The reaction Hf(NMe2)4 → Hf(NMe2)3* + NMe2* (Hf(NMe2)4 = tetrakis(dimethylamido)hafnium) on clean W(110) surface (A = 1.13 nm² per cell) was studied in rev-vdW-DF2//r2SCAN+rVV10 (remark: r2SCAN+rVV10 missed its lab check on barriers; a higher saddle may lie on the way), where its activation barrier (from the adsorbed state) equals 0.41 eV and its transition-state energy (relative to the separated reactants) equals -3.00 eV.
Within HSE06 ΔSCF on r2SCAN geometries, a Zn atom (neighbours O at 1.92, 2.05, 2.08, 2.10 and 2.11 Å; nearest metal Zn at 2.97 Å) in amorphous indium zinc oxide with an atomic In:Zn ratio of 2:1 (pristine structure from quench run 1) (remark: not checked against measurements; a learned potential made the glass) is found to have a core-level Zn 2p binding-energy shift (relative to its element's mean in the defect-free film) of -0.56 eV.